crystal; symmetry; case; theory; remark; result; experiment
In0.3125Ga0.6875N/In0.375Al0.1875Ga0.4375N interface, strained to In0.0625Ga0.9375N (10−10); -; -; HSE06 + spin-orbit coupling; this method failed a lab check: barrier for holes; valence-band edge of In0.3125Ga0.6875N above that of In0.375Al0.1875Ga0.4375N 0.201 eV; -
Fm-3m CeO2(111) on P63/mmc InSe(0001); -; -; r2SCAN+rVV10 with HSE06 band edges; -; "valence-band edge of CeO2 above that of InSe -0.843 eV; conduction-band edge of CeO2 above that of InSe 1.51 eV"; -
fluorite hafnia; -; -; DFT-r2SCAN; -; "crystallographic density Dx 10.80 g/cm^3; decomposition energy (negative if stable) 81 meV/atom; crystal binding energy relative to isolated atoms 7.74 eV atom⁻¹"; "density = 10.43 g/cm³ (cubic); HfO2 (monoclinic, P21/c): cohesive energy = 7.81 eV per atom (atomization enthalpy at 298 K, thermochemical cycle)"
MgF2(110) [P42/mnm]/Ag2MoO4(110) [Fd-3m] heterointerface; -; -; r2SCAN+rVV10 with HSE06 band edges; -; "valence-band edge of MgF2 above that of Ag2MoO4 -4.04 eV; conduction-band edge of MgF2 above that of Ag2MoO4 2.09 eV"; -
P4/mmm Ba2Nb5O9(001) on R-3m Cs2O(0001); -; -; r2SCAN+rVV10; this method failed a lab check: work of separation; ideal work of separation (W_sep) 0.452 J/m^2; -
ZnO(11-20) [P63mc]/AlInP2(112) [P-4m2] [zincblende (110)] heterointerface; -; -; r2SCAN+rVV10 with HSE06 band edges; -; "valence-band edge of ZnO above that of AlInP2 -1.31 eV; conduction-band edge of ZnO above that of AlInP2 -0.971 eV"; -
Cd5OS4; P-4m2; -; derived from HSE06 and from an estimate of the branch point (r2SCAN+rVV10); -; shifted CNL position E_CNL − EC 0.57 eV; -
TiN(100) [Fm-3m] deposited on LiZnP(110) [F-43m]; -; -; r2SCAN+rVV10 with HSE06 band edges; this method failed a lab check: a barrier's change between two metals on one substrate; "electron barrier height 0.737 eV; hole barrier height 1.12 eV"; -
Fm-3m BaF2(111) on P-3m1 CaMg2As2(0001), fit 2; -; -; r2SCAN+rVV10 with HSE06 band edges; -; "valence-band edge of BaF2 above that of CaMg2As2 -6.27 eV; conduction-band edge of BaF2 above that of CaMg2As2 0.719 eV"; -
NaCl(100) [Fm-3m]/BaWO4(001) [I41/a] interface; -; -; r2SCAN+rVV10; -; "ideal work of separation (W_sep) 0.615 J/m^2; shortest nearest-neighbour distance across the interface 2.29 Å; interfacial dipole energy -0.313 eV"; -
InSb(110) [F-43m]/Sb2S3(100) [Pnma] interface; -; -; r2SCAN+rVV10; -; "ideal work of separation (W_sep) 0.216 J/m^2; shortest nearest-neighbour distance across the interface 2.87 Å; interfacial dipole energy 0.0947 eV"; -
W4Ta; C2/m; (015) slab; DFT-r2SCAN; -; work function Φ 4.77 eV; -
Nb(110) in contact with Sr-ended SrZrO3(010); -; -; r2SCAN+rVV10; this method failed a lab check: a work of adhesion's change between two substrates; "separation work 1.30 J/m^2; work of adhesion (limited to the metal's work of cohesion) 1.30 J/m^2; wetting angle θ 118 deg"; -
AlNiTi; Cmcm; partner: sapphire(0001); DFT-PBEsol; -; "PBEsol thermodynamic work of adhesion to the (0001) surface of α-alumina 2.35 J/m^2; wetting ratio on the (0001) surface of α-alumina using the PBEsol functional 0.56"; -
PbTe(100) [Fm-3m]/BaHBr(001) [P4/nmm] interface, lattice match 2; -; -; r2SCAN+rVV10; -; "ideal work of separation (W_sep) 0.249 J/m^2; shortest nearest-neighbour distance across the interface 3.35 Å; interfacial dipole energy 0.0147 eV"; -
ScNi2(100) [Fd-3m] deposited on ZnF2(100) [P42/mnm]; -; -; r2SCAN+rVV10 with HSE06 band edges; this method failed a lab check: a barrier's change between two metals on one substrate; "electron barrier height 0.540 eV; hole barrier height 5.61 eV"; -
InAs/In0.125Al0.4375Ga0.4375As0.1875Sb0.8125 interface, strained to InP (001); -; -; HSE06 + spin-orbit coupling; -; "conduction-band edge of In0.125Al0.4375Ga0.4375As0.1875Sb0.8125 above that of InAs 1.12 eV; valence-band edge of InAs above that of In0.125Al0.4375Ga0.4375As0.1875Sb0.8125 -0.421 eV; calculated bandgap of InAs 0.319 eV; calculated bandgap of In0.125Al0.4375Ga0.4375As0.1875Sb0.8125 1.02 eV"; -
I4/mmm Sr4P2O(001) on P42/mnm SnO2(100); -; -; r2SCAN+rVV10; -; "ideal work of separation (W_sep) 1.28 J/m^2; shortest nearest-neighbour distance across the interface 2.27 Å; interfacial dipole energy -2.98 eV"; -
BiTeI/SiH vdW heterojunction; -; -; HSE06 with r2SCAN's spin-orbit shift; -; "calculated bandgap of SiH 2.91 eV; calculated bandgap of BiTeI 1.17 eV"; -
Au3Pt on amorphous HfO2; -; -; DFT-r2SCAN; a learned potential made the glass; "vacuum WF of the gate electrode with the dielectric removed 5.39 eV; unrelaxed work of separation 0.667 J/m^2"; -
Si/Ge0.96875Sn0.03125 on Si0.96Ge0.04(001); -; -; HSE06 + spin-orbit coupling; -; "conduction-band edge of Ge0.96875Sn0.03125 above that of Si 0.400 eV; valence-band edge of Si above that of Ge0.96875Sn0.03125 -1.11 eV; calculated bandgap of Si 1.10 eV; calculated bandgap of Ge0.96875Sn0.03125 0.388 eV"; -
Fm-3m RbCl(100) on Fm-3m LuN(100); -; -; r2SCAN+rVV10 with HSE06 band edges; -; "valence-band edge of RbCl above that of LuN -4.35 eV; conduction-band edge of RbCl above that of LuN 0.882 eV"; -
NaF(100) [Fm-3m]/CaMoO4(001) [I41/a] interface; -; -; r2SCAN+rVV10; -; "ideal work of separation (W_sep) 0.355 J/m^2; shortest nearest-neighbour distance across the interface 2.33 Å; interfacial dipole energy -1.49 eV"; -
ScSe(100) [Fm-3m]/LiBr(100) [Fm-3m] interface; -; -; r2SCAN+rVV10; -; "shortest nearest-neighbour distance across the interface 2.65 Å; interfacial dipole energy 0.353 eV"; -